{"formula": "amorphous InGaZnO4 (a-InGaZnO4)", "case": "Ga atom (bonded to 4 O; 3.77 Å from the defect) at interstitial H (charge -1; as H on metal; nearest metals Zn at 1.6 Å, In at 2.0 Å, Zn at 2.5 Å, Zn at 2.5 Å and Ga at 3.0 Å)", "xc": "LAK on r2SCAN geometries", "remark": "such values missed their lab check; a learned potential made the glass; usually not the lowest form at this charge", "C_Q(⁷¹Ga) [MHz]": 19.4}